First-principles data

Calculations on Ti₂GeSi₃ (Pmmn) (elements: metals) with r²SCAN yield a formation energy of the most stable exchange antisite pair of -0.02 eV. Calculations on alumotantite (TaAlO₄) (elements: metals) with HSE06 yield a formation energy of the most stable exchange antisite pair of 2.10 eV.